Computed values

| crystal | space group | method | remark | result |
|---|---|---|---|---|
| Li3NbO4 | P4122 | G0W0 with the Bethe-Salpeter equation (from r2SCAN) | - | energy of the lowest direct exciton by G0W0 and the Bethe-Salpeter equation 5.02 eV; calculated binding energy of the exciton that the optical gap counts 1.26 eV |
| Mg2BeSi3N6 | Pna21 | G0W0 with the Bethe-Salpeter equation (from r2SCAN) | - | energy of the lowest direct exciton by G0W0 and the Bethe-Salpeter equation 6.80 eV; calculated binding energy of the exciton that the optical gap counts 0.44 eV |
| HgBeSe2 | I-42d | G0W0 with the Wannier-Mott model (from r2SCAN) | - | energy of the lowest direct exciton by G0W0 and the Bethe-Salpeter equation 2.09 eV |
| LiBe4In4Al5Si6N20 | Pc | G0W0 with the Bethe-Salpeter equation (from r2SCAN) | - | energy of the lowest direct exciton by G0W0 and the Bethe-Salpeter equation 4.88 eV; calculated binding energy of the exciton that the optical gap counts 0.24 eV |
| BeB2O4 | Pna21 | G0W0 with the Bethe-Salpeter equation (from r2SCAN) | - | energy of the lowest direct exciton by G0W0 and the Bethe-Salpeter equation 10.73 eV; calculated binding energy of the exciton that the optical gap counts 1.27 eV |
| tetragonal zirconia | - | G0W0 with the Bethe-Salpeter equation (from r2SCAN) | - | energy of the lowest direct exciton by G0W0 and the Bethe-Salpeter equation 5.77 eV; calculated binding energy of the exciton that the optical gap counts 0.42 eV |
| Sc2Zr4O8Se2S | P-3m1 | G0W0 with the Wannier-Mott model (from r2SCAN) | with the binding by the Wannier-Mott model | energy of the lowest direct exciton by G0W0 and the Bethe-Salpeter equation 2.65 eV |
| Li3PO4 (lithium phosphate) | I-42m | G0W0 with the Bethe-Salpeter equation (from r2SCAN) | - | energy of the lowest direct exciton by G0W0 and the Bethe-Salpeter equation 8.91 eV; calculated binding energy of the exciton that the optical gap counts 1.54 eV |
| MgBO2F | Pbca | G0W0 with the Bethe-Salpeter equation (from r2SCAN) | - | energy of the lowest direct exciton by G0W0 and the Bethe-Salpeter equation 10.09 eV; calculated binding energy of the exciton that the optical gap counts 0.95 eV |
| BaMoO3F2 | P-1 | G0W0 with the Bethe-Salpeter equation (from r2SCAN) | - | energy of the lowest direct exciton by G0W0 and the Bethe-Salpeter equation 3.98 eV; calculated binding energy of the exciton that the optical gap counts 3.00 eV |
| CaHg3As6O18Br2 | P1 | G0W0 with the Wannier-Mott model (from r2SCAN) | - | energy of the lowest direct exciton by G0W0 and the Bethe-Salpeter equation 3.58 eV |
| NASICON-type Na4Zr2Ge3O12 | - | G0W0 with the Bethe-Salpeter equation (from r2SCAN) | - | energy of the lowest direct exciton by G0W0 and the Bethe-Salpeter equation 5.89 eV |
| Ba2PdTeO6 | I4/m | G0W0 with the Bethe-Salpeter equation (from r2SCAN) | - | energy of the lowest direct exciton by G0W0 and the Bethe-Salpeter equation 1.48 eV; binding energy of the lowest singlet exciton on G0W0's levels 0.72 eV |
| LaBN2 | R-3c | G0W0 with the Bethe-Salpeter equation (from r2SCAN) | - | energy of the lowest direct exciton by G0W0 and the Bethe-Salpeter equation 3.22 eV |
| TlCaF5 | C2/c | G0W0 with the Bethe-Salpeter equation (from r2SCAN) | - | energy of the lowest direct exciton by G0W0 and the Bethe-Salpeter equation 5.59 eV; calculated binding energy of the exciton that the optical gap counts 1.69 eV |
| V2O5 (vanadium pentoxide) | Pnma | G0W0 with the Bethe-Salpeter equation (from r2SCAN) | - | energy of the lowest direct exciton by G0W0 and the Bethe-Salpeter equation 2.63 eV; calculated binding energy of the exciton that the optical gap counts 1.22 eV |